Simulation summary

With DFT-LDA, we obtain for MgTl2SiTe2Se2 (C2) a ΔE_mix vs. I-42m MgTl2SiTe4 and I-42m MgTl2SiSe4 of 6.560 meV per atom.